formula	space group	system	method	remark	result
tetragonal CuScSiTe<sub>4</sub>	I-4, tetragonal	-	LDA	-	E<sub>form</sub> -0.32 eV/atom
Sc2TiRh3	Cmmm	-	PBEsol	-	E<sub>form</sub> -0.90 eV/atom
orthorhombic GaBAsSb	Pmm2, orthorhombic	-	r2SCAN	without LO-TO splitting	highest Γ-point phonon frequency 569 cm^-1
tetragonal intermetallic MoRh	P4/mmm, tetragonal	-	PET-OMAD-S (machine-learned potential)	-	highest zone-center phonon frequency of the computed cell 228.1 cm^-1
tetragonal intermetallic ZrNbMo	I4mm, tetragonal	-	PBEsol	-	electronic DOS in a window of about ±0.2 eV centered on the Fermi energy 1.208 states/eV per atom; mean Fermi velocity ⟨v<sub>F</sub>⟩ 3.338 10⁵ m/s; elastic tensor component C<sub>11</sub> 260.8 GPa; elastic tensor component C<sub>12</sub> 125.5 GPa; elastic tensor component C<sub>13</sub> 104.6 GPa; elastic tensor component C<sub>33</sub> 255.2 GPa
orthorhombic intermetallic HfZr<sub>2</sub>Pt<sub>3</sub>In<sub>3</sub>	Amm2, orthorhombic	-	r2SCAN	-	atomic volume 19.5 Å^3/atom
rhombohedral Pb<sub>4</sub>Hg<sub>3</sub>S<sub>6</sub>Se	R3m, rhombohedral	at 1 GPa	optB88-vdW	-	atomic volume 31.7 Å^3/atom
lonsdaleite Si	-	+1.5% shear strain between [1-100] and [0001]	PET-MAD-S 1.6 (machine-learned potential)	-	strain energy 0.630 meV atom⁻¹; shear stress 0.682 GPa
InGa3P4	P3m1	-2.4% biaxial strain in the (10-10) plane	r2SCAN	doubtful	direction-averaged optical dielectric constant 9.180; polarization-averaged long-wavelength refractive index 3.030
tetragonal intermetallic ScZrInGa	P4mm, tetragonal	-	PBEsol	-	lowest q = 0 optical phonon frequency ν<sub>opt</sub> (minus sign if imaginary) 94.49 cm^-1; e-ph resistivity at room temperature (I ∥ ab) 25.82 μΩ-cm; c-axis electron-phonon resistivity at room temperature 88.61 μΩ-cm; λ 0.348; 300 K electron mean free path 5.496 nm
orthorhombic barium zinc oxide (Ba<sub>3</sub>Zn<sub>2</sub>O<sub>5</sub>)	Immm, orthorhombic	-	HSE06	doubtful	electron band mass 0.39 m_e
tetragonal cobalt phosphide (CoP)	I4<sub>1</sub>md, tetragonal	-	LDA	-	lowest q = 0 optical phonon frequency ν<sub>opt</sub> (minus sign if imaginary) 122.9 cm^-1
orthorhombic Cs<sub>5</sub>NaH<sub>4</sub>F<sub>2</sub>	Cmmm, orthorhombic	-	LDA	-	E<sub>form</sub> -1.25 eV/atom
cubic intermetallic Mn<sub>2</sub>FeGa	F-43m, cubic	-	r2SCAN	doubtful	electronic DOS in a window of about ±0.2 eV centered on the Fermi energy 0.656 states/eV per atom; near-E<sub>F</sub> spin polarization 34.43 %
cubic intermetallic Lu<sub>2</sub>CuAu	Fm-3m, cubic	on the lattice of Y2CuAu	PET-OMat-S (machine-learned potential)	without LO-TO splitting	highest Γ-point phonon frequency 101 cm^-1
SnSiO4	Cmmm	-	QSGW	-	calculated min. direct gap 5.610 eV